We ran SCAN on Pt2PdV in P4/mmm (remark: doubtful: it includes the strain energy of another functional's geometry) and found that its formation energy referenced to the Pm-3m phases of VPt3 and VPd3 is -28.80 meV/atom.